## orthorhombic SrLa4As5 (space group Immm, No. 71)
r2SCAN+rVV10 results
wavelength of the dip in reflectivity: 460 nm
reflectance at the dip minimum: 26 %

## monoclinic Zr2Rh3Zn2 (space group C2/m, No. 12)
r²SCAN results
wavelength of the dip in reflectivity: 480 nm
reflectance at the dip minimum: 43 %

## orthorhombic LaY2Bi3 (space group Immm, No. 71)
r2SCAN+rVV10 results
wavelength of the dip in reflectivity: 670 nm
reflectance at the dip minimum: 40 %

## Dy5S7 (space group C2/m)
r²SCAN results
wavelength of the dip in reflectivity: 610 nm
reflectance at the dip minimum: 14 %

## Sc4Ru3Ag (space group R-3m)
r²SCAN results
wavelength of the dip in reflectivity: 410 nm
reflectance at the dip minimum: 38 %

## Y5RuAu2 (space group Pbam)
r²SCAN results
wavelength of the dip in reflectivity: 450 nm
reflectance at the dip minimum: 43 %

## hexagonal Mg2CoGe (space group P63/mmc, No. 194)
r²SCAN results
wavelength of the dip in reflectivity: 480 nm
reflectance at the dip minimum: 41 %

## tetragonal MnNiIr6 (space group P4/mmm, No. 123)
r²SCAN results
wavelength of the dip in reflectivity: 690 nm
reflectance at the dip minimum: 69 %

## tetragonal Mg3Pd12In (space group P4/mmm, No. 123)
r²SCAN results
wavelength of the dip in reflectivity: 540 nm
reflectance at the dip minimum: 58 %

## tetragonal Ti2Rh2Cu2InAl (space group P-4m2, No. 115)
r²SCAN results
wavelength of the dip in reflectivity: 490 nm
reflectance at the dip minimum: 44 %

## orthorhombic La2PdCu3 (space group Pmm2, No. 25)
r²SCAN results
wavelength of the dip in reflectivity: 580 nm
reflectance at the dip minimum: 43 %

## monoclinic RbPtPb (space group C2/m, No. 12)
r²SCAN results
wavelength of the dip in reflectivity: 560 nm
reflectance at the dip minimum: 42 %

## ScZn11Ga (space group C2/m)
r²SCAN results
wavelength of the dip in reflectivity: 700 nm
reflectance at the dip minimum: 64 %

## orthorhombic TaNiPd (space group Cmcm, No. 63)
r²SCAN results
wavelength of the dip in reflectivity: 410 nm
reflectance at the dip minimum: 51 %

## tetragonal BaZnP2 (space group I4/mmm, No. 139)
r²SCAN results
wavelength of the dip in reflectivity: 590 nm
reflectance at the dip minimum: 19 %

## tetragonal LaMg2Si2 (space group I4/mmm, No. 139)
r²SCAN results
wavelength of the dip in reflectivity: 440 nm
reflectance at the dip minimum: 46 %